Co2Al [Cmmm], (100) surface, 4.0 Å film | PBEsol+DMFT | theoretical electronic band gap 0.00 eV
Ni4Cu [I4/m] | r²SCAN | N(E) within ~0.2 eV of E_F 0.973 states/eV per atom | DOS spin polarization near E_F -68.42 % | highest spin moment of any atom 0.725 Bohr magnetons
WMoSSe3 [Pmc21], sheet, 3 layers | r2SCAN+D3(BJ) (remark: doubtful) | EA 4.60 eV
NiTi [P21/m], (001) face, 13.9 Å thick layer | r²SCAN | theoretical electronic band gap 0.00 eV; vs observed: bulk NiTi (martensite, P21/m): band gap = 0 eV (metallic, no gap)
MgSc2Au2 [P4/mbm], (100) surface, 19.1 Å film | r²SCAN (remark: doubtful: the cells may differ in a second way, such as a distortion that only some of them made, so their differences needn't come from the stated change) | N(E) within ~0.2 eV of E_F 0.694 states/eV per atom
GeSi12C [R3m], indium dopant on a germanium site (In_Ge), 1/4 substitution | TM | N(E) within ~0.4 eV of E_F 0.089 states/eV per atom
Sr2Au6AgZn [C2/m], neutral hydrogen at an interstitial site (H_i), 30 atoms per supercell | r²SCAN | N(E) within ~0.4 eV of E_F 0.320 states/eV per atom
Pt3In2 [P63/mmc] | vdW-DF2 (remark: doubtful) | N(E) within ~0.4 eV of E_F 0.220 states/eV per atom
SrSn2As2 [R-3m], (11-20) face, 8.4 Å thick layer | DFT-LDA | EA 3.88 eV
Pd5BiSe [P4/mmm], neutral Pd-on-Bi antisite, 28-atom cell, from the pure elements | GGA-PBEsol | defect formation enthalpy ΔH_f 1.03 eV
VNi2Te3 [P21/m], ultrathin sheet, 1L | HSE06+D3(BJ) | N(E) within ~0.2 eV of E_F 0.291 states/eV per atom
RaSr2S3 [P-3m1] | HISS | electron band mass 0.43 m0
ordered Cd0.8Zn0.2Se0.6S0.4 [C2] | PBEsol+D3(BJ) | harmonic average of the effective mass of holes over crystal directions 0.224 m0
MgCd5Se6 [R3], sulfur dopant on a selenium site (S_Se) (site 2 of 4), 1/12 substitution | r²SCAN | unit cell dimension a 7.456 Å | c-axis lattice parameter 21.05 Å | average of the 4 shortest interatomic distances from the doping site 2.559 Å | lattice volume change on a per-atom basis -1.054 %
YSiO [R-3m] | EV93 | harmonic average of the effective mass of holes over crystal directions 0.977 m0
Ti2PtNiCu2Al2 [P-4m2], neutral aluminum on the nickel site (Al_Ni), 32 atoms per supercell | GGA-PBEsol | N(E) within ~0.4 eV of E_F 0.445 states/eV per atom